Within PET-OMat-S (machine-learned potential), Mn2FeCoNi12 (I4/mmm) is found to have an energy of formation of -0.08 eV per atom.
Within DFT (PBEsol), a neutral tellurium antisite on the selenium site (Te_Se) (next to 1 Hf and 2 Pt) in a sheet of HfPtSe2Te2 (supercell size: 36 atoms) is found to have a height between the outermost atoms of 3.697 Å, a mean outward shift of the defect site's first shell of neighbours of 0.050 Å and a largest shift of a host atom of 0.127 Å.
Ti2N2O (Cc) was studied in DFT-LDA, where its calculated band gap equals 1.32 eV.
Within PBE+D3, a free-standing 2D crystal of In3GaTe2Se2 (Cm) (thickness of 2 layers) (remark: doubtful) is found to have an ionization potential of 5.29 eV.
A neutral copper antisite on the strontium site (Cu_Sr) in SrCaCu2O4 (I4/mmm) (32-atom cell, chemical potentials of the pure elements) was studied in DFT (PBE), where its defect formation energy equals 6.58 eV.
A (111) slab of metallic silver (Ag) (ca. 9 Å thick, outermost silver exchanged for iron) was studied in WC, where its net moment equals 1.53 μB per atom.
The (11-20) facet of zinc silicon nitride (ZnSiN2) (P3m1) (d_slab = 4.6 Å) was studied in DFT (PBEsol), where its mean distance to the nearest neighbour equals 1.753 Å, its distance between the film's outermost nuclei equals 3.427 Å and its shortest distance between two atoms equals 1.640 Å.
Within HSE06 hybrid DFT, a sheet of SnGeSe4 is found to have an electron affinity of 5.44 eV.